{"formula": "Nb₃Se₂", "sg": "I4/mmm, tetragonal", "case": "two-dimensional structure, 1 monolayer", "xc": "HSE06+D3(BJ)", "remark": "doubtful", "WF [eV]": 3.98}